First-principles data

Q: What does PBEsol (partly with r2SCAN force constants) + T-matrix and Boltzmann transport give for Pd on Al's site in α-Al2O3 (R-3c) (charge +1, no free-carrier scattering, averaged over directions) (remark: the same calculation in r2SCAN missed its lab check on dopants that give free carriers; the defect's scattering is probably a little low)?
A: The phonon thermal conductivity at 300 K and a defect density of 1 × 10¹⁷ cm⁻³ is 36.5 W/(m·K), the lattice thermal conductivity at 300 K for a defect concentration of 1 × 10¹⁸ cm⁻³ is 36.3 W/(m·K), the phononic thermal conductivity at 300 K with 1 × 10¹⁹ defects per cubic centimetre is 35.3 W/(m·K), the lattice contribution to the thermal conductivity at 300 K with 1 × 10²⁰ defects per cm³ is 29.0 W/(m·K) and the phononic thermal conductivity at 300 K with 1 × 10²¹ defects per cubic centimetre is 15.3 W/(m·K).

Task: estimate the r2SCAN result for silicon on the hafnium site in HfSi (Pnma).
Answer: relaxation volume V_rel calculated with a supercell of 192 lattice sites 1.2 Å3, distance from the point-defect atom to the closest silicon atom 2.33 Å, off-center displacement of the Si defect atom 0.60 Å and Bader charge on the Si point-defect atom -0.17 e

Task: estimate the r2SCAN result for substitutional boron adjacent to substitutional aluminum in diamond cubic Si (charge -1, C3v symmetry, atom: the defect's B, with 3 Si and 1 Al as neighbours) (remark: a nearby empty level may soften the modes too much).
Answer: highest local vibrational mode (LVM) frequency with only this atom allowed to move 593 1/cm, ν̃_E (intermediate-stiffness axis, all other atoms fixed) 580 1/cm and ν̃_E (softest axis, all other atoms fixed) 446 1/cm

Task: estimate the PBEsol result for Ti substituting for Co at the Σ11 (113)[1-10] symmetric tilt grain boundary in fluorite CoSi2 (one solute atom per 0.94 nm²) (remark: not checked against measurements; the fracture surfaces are metastable).
Answer: change in Griffith work of interfacial separation per solute atom (Rice-Wang, negative if embrittling), solute kept at the site where cleavage finds it -0.55 eV